First-principles data

Ge incorporated in Si(001) at ε = −4% under H exposure with Δμ(H) = −0.145 eV by DFT-r2SCAN → γ_surf 0.422 J/m2, surface-clearing potential -1.02 eV, phase-boundary distance 0.043 eV, energy of the segregated relative to the unsegregated state -0.0171 eV
tetragonal CuMnBaP2 [#119] by r2SCAN+rVV10, for its lowest face → γs 0.84 J/m2, work function 3.56 eV
Si incorporated in Ge(001) at ε = −1.5% under Sb exposure with Δμ(Sb) = −0.03 eV by VASP (PBE) → γ_surf 0.236 J/m2, surface-clearing potential -0.622 eV, mean surface stress 0.161 N/m, phase-boundary distance 0.59 eV, energy of the segregated relative to the unsegregated state 0.0484 eV
Sb incorporated in Ge(001) at ε = −1% under Cl exposure with Δμ(Cl) = −0.04 eV by VASP (PBE) → γ_surf 0.209 J/m2, mean surface stress -0.173 N/m, phase-boundary distance 0.59 eV, energy of the segregated relative to the unsegregated state -0.915 eV